First-principles data

compound; system; theory; remark; result
Al2O3-TiO2-ZrO2-La2O3 glass (32.9 mol% ZrO2, 19.1 mol% Al2O3 and 12.5 mol% La2O3, balance TiO2); -; r2SCAN+rVV10; "a learned potential made the glass; this method failed its lab check; its conductivities tend to be low"; "Allen-Feldman thermal conductivity at 300 K 0.951 W/(m K); thermal diffusivity at 300 K 0.390 mm²/s"
W62N38 glass; -; DFT (r2SCAN); a learned potential made the glass; Kubo-Greenwood resistivity at 300 K 239 μΩ cm
amorphous Ti84Si9Nb7 oxide; -; r2SCAN+rVV10; a learned potential made the glass; "density 3.906 g/cm³; Young's modulus 124.491 GPa; mean coordination of the cations 5.495; mean bond length 1.916 Å; formation energy -3.220 eV/atom"
amorphous Nb2O5; interstitial Ni; hybrid DFT (HSE06); "this method missed its lab check; a learned potential made the glass; often inside a band"; standard deviation over sites of the vertical level above valence band (charge +2 to +3) 0.11 eV
Te0.3333O0.6667 glass; titanium incorporated on the tellurium site (TiTe); hybrid DFT (HSE06); "this method failed its lab check; a learned potential made the glass"; "standard deviation over sites of the transition level above valence band (0/-1) 0.17 eV; standard deviation over sites of the transition level above valence band (-1/-2) 0.32 eV"
glassy Al88Y6.4Ni5.6; -; DFT (r2SCAN); a learned potential made the glass; Kubo-Greenwood resistivity at 300 K 58.2 μΩ cm
amorphous Si29B27Al25Ge19 oxide; -; DFT (r2SCAN); a learned potential made the glass; static dielectric constant 5.216
B0.15C0.61H0.24 glass (2.814 g/cm3); -; r2SCAN+rVV10; "a learned potential made the glass; the glass is under strong stress"; pressure 31.1 GPa
Y2O3-HfO2-ZrO2-SiO2 glass (27.6 mol% HfO2, 27.6 mol% ZrO2 and 6.9 mol% SiO2, balance Y2O3); -; r2SCAN+rVV10; "a learned potential made the glass; this method failed its lab check; its conductivities tend to be low"; "Allen-Feldman thermal conductivity at 300 K 0.885 W/(m K); thermal diffusivity at 300 K 0.370 mm²/s"
MgO-SiO2 glass (39 mol% SiO2, balance MgO); -; DFT (r2SCAN); a learned potential made the glass; calculated gap with tail states 4.150 eV
Hf0.3333O0.6667 glass; magnesium at an interstitial site (Mg_i), mean over sites; hybrid DFT (HSE06); "this method failed its lab check; a learned potential made the glass; the carrier often lies away from the defect"; "transition level above valence band (+2/+1) 4.55 eV; transition level below conduction band (+2/+1) 1.07 eV; transition level above valence band (+1/0) 4.58 eV; transition level below conduction band (+1/0) 1.03 eV; transition level above valence band (+2/0) 4.57 eV; transition level below conduction band (+2/0) 1.05 eV"
Al0.4O0.6 glass; ytterbium incorporated on the aluminum site (YbAl); hybrid DFT (HSE06); "this method failed its lab check; a learned potential made the glass"; "standard deviation over sites of the transition level above valence band (+1/0) 0.34 eV; standard deviation over sites of the transition level above valence band (0/-1) 0.35 eV"
Hf0.62Zr0.38O0.86N0.76 glass; -; r2SCAN+rVV10; "a learned potential made the glass; this method failed its lab check; its conductivities tend to be low"; "Allen-Feldman thermal conductivity at 300 K 0.840 W/(m K); thermal diffusivity at 300 K 0.345 mm²/s"
Te53Sb25Ga16Se6 glass; -; r2SCAN with HSE06's shift; a learned potential made the glass; refractive index at 1550 nm 4.189
Si0.9Mg0.1O1.27N0.42 glass; -; r2SCAN+rVV10; a learned potential made the glass; "Cahill-Pohl minimum thermal conductivity at 300 K 1.2 W/(m K); Cahill-Pohl minimum thermal conductivity at high temperature 1.5 W/(m K); longitudinal speed of sound 6.96 km/s; transverse speed of sound 4.09 km/s"
Te71In20As9 glass; -; r2SCAN with HSE06's shift; a learned potential made the glass; refractive index at 1550 nm 4.285
B0.59N0.3H0.11 glass (1.821 g/cm3); -; r2SCAN+rVV10; a learned potential made the glass; "electronic dielectric constant 4.61; static dielectric constant 6.65"
Y2O3-SiO2 glass (45 mol% SiO2, balance Y2O3); -; r2SCAN+rVV10; "a learned potential made the glass; this method failed its lab check; its conductivities tend to be low"; Allen-Feldman thermal conductivity (600 K) 0.927 W/(m K)
Te64Se31Ge5 glass; -; r2SCAN+rVV10; a learned potential made the glass; density 5.33 g/cm³
Ta2O5-TiO2 glass (47.1 mol% Ta2O5, balance TiO2); -; DFT (r2SCAN); a learned potential made the glass; static dielectric constant 22.774
Al2O3-doped SnO2 glass (16.3 mol% Al2O3); -; r2SCAN+rVV10; a learned potential made the glass; "harmonic heat capacity (100 K) 0.160 J/(g K); harmonic heat capacity (150 K) 0.249 J/(g K); harmonic heat capacity (200 K) 0.322 J/(g K); harmonic heat capacity (250 K) 0.378 J/(g K); harmonic heat capacity (300 K) 0.421 J/(g K); harmonic heat capacity (400 K) 0.477 J/(g K)"
Al2O3-doped ZrO2 glass (19.8 mol% Al2O3); -; r2SCAN+rVV10; a learned potential made the glass; "mean Born charge (Al) 2.99 e; mean Born charge (O) -2.36 e; mean Born charge (Zr) 5.01 e"
Si0.3333O0.6667 glass; osmium incorporated on the silicon site (OsSi), mean over sites; DFT (r2SCAN); "the same calculation in HSE06 failed its lab check; a learned potential made the glass"; "transition level above valence band (+2/+1) -0.07 eV; transition level above valence band (+1/0) 1.98 eV; transition level above valence band (0/-1) 3.72 eV; transition level above valence band (-1/-2) 6.15 eV"
amorphous Hf53Zr34Ti13 oxide; -; r2SCAN+rVV10; a learned potential made the glass; "Cahill-Pohl minimum thermal conductivity at 300 K 0.96 W/(m K); Cahill-Pohl minimum thermal conductivity at high temperature 1.1 W/(m K); longitudinal speed of sound 5.06 km/s; transverse speed of sound 2.60 km/s"